Calculated properties

Compound, Space group, System, Theory, Remark, Result, experiment
Fe₂Ta, Fd-3m, -, revPBE, doubtful, formation energy per atom -0.20 eV per atom, Fe2Ta (P63/mmc): formation enthalpy = -0.2 eV/atom
Hg₃Cd₃S₅Se, Cm, -, PET-OMat-S (machine-learned potential), -, incompressibility 50 GPa, -
Pt₆FeMn, P4/mmm, (100)-plane biaxial strain: +1.5%, WC, -, theoretical energy gap 0.00 eV, -
Tl₂CuSr₂O₆, Cmce, -, MACE-MPA-0 (machine-learned potential), without LO-TO splitting, highest Γ-point phonon frequency 577 cm^-1, -